Calculated properties

Within r2SCAN-D4//ωB97X-D3(BJ), gaseous ReO⁺ (quintet, cation of: rhenium monoxide) (remark: the singlet is spin-contaminated, so the true gap may differ much; a ground state's spin is unsure) is found to have an electronic energy difference (singlet minus quintet) of 0.47 eV.

Within PBE0-D3(BJ)//ωB97X-D3(BJ), gaseous Co(acac)2⁺ (quintet, cation of: bis(acetylacetonato)cobalt) is found to have an electronic energy difference (singlet minus quintet) of 0.74 eV.

Within PBE0-D3(BJ)//ωB97X-D3(BJ), gaseous IrFCl⁺ (quintet, cation of: chlorofluoroiridium) (remark: the singlet is spin-contaminated, so the true gap may differ much) is found to have an electronic energy difference (singlet minus quintet) of 0.59 eV.

gaseous MoH(CO)⁻ (quintet, anion of: carbonylhydridomolybdenum) was studied in PBE0-D3(BJ)//ωB97X-D3(BJ) (remark: the singlet is spin-contaminated, so the true gap may differ much; a ground state's spin is unsure), where its electronic energy difference (singlet minus quintet) equals 0.51 eV.